First-principles data

With SevenNet-0 (machine-learned potential), we obtain for ordered Mg0.25Cd0.75Se0.5Te0.5 [P3m1] an energy of formation of -0.69 eV per atom.